CsNaTe (P4/nmm), (001) surface | r²SCAN | surface energy: 0.12 J/m²